Computed values

Ti4MoIr3 [I4/mmm], neutral Ir-on-Mo antisite, 32-atom cell, from the pure elements
functional: r2SCAN+SOC
remark: doubtful: it includes the strain energy of another functional's geometry
formation energy: 0.1 eV

tetragonal MoPt7 [I4/mmm], neutral platinum vacancy defect (Vac_{Pt}) (next to 12 Pt), in the platinum-rich limit, using a cell of 40 atoms
functional: PET-MAD-S 1.6 (machine-learned potential)
formation energy: 1.3 eV

trigonal Sc3N2 [P-3m1], neutral nitrogen vacancy defect (Vac_{N}), in the scandium-rich limit, using a cell of 35 atoms
functional: r2SCAN
formation energy: 0.6 eV

tetragonal Nb3Ru4Cu [I4/mmm], neutral niobium vacancy defect (Vac_{Nb}) (8-fold site), pure-element reservoirs, 32-atom supercell
functional: PBEsol
formation energy: 3.3 eV

orthorhombic BaNi2Cu3 [Cmcm], neutral barium vacancy defect (Vac_{Ba}), pure-element reservoirs, 24-atom supercell
functional: PBEsol
formation energy: 2.8 eV

rhombohedral Y3Cu2Ga7 [R-3m], neutral boron interstitial defect (B_{i}), pure-element reservoirs, 48-atom supercell
functional: HSE06
remark: doubtful: it includes the strain energy of another functional's geometry
formation energy: 2.4 eV

Sr4GeS5 [I4], neutral S-on-Ge antisite, 40-atom cell, from the pure elements
functional: r2SCAN
formation energy: 2.0 eV

Mo6PtAl [P-4m2], neutral Al-on-Pt antisite, 32-atom cell, from the pure elements
functional: SevenNet-0 (machine-learned potential)
formation energy: 0.1 eV